DFT results

Compound; Symmetry; Method; Remark; Highest phonon wavenumber at q = 0 (without LO–TO splitting) [1/cm]
Mo4ZnAlC2; P-6m2; GGA-PBEsol; without LO-TO splitting; 660
Mo4C2SiGe; P-6m2; GGA-PBEsol; without LO-TO splitting; 612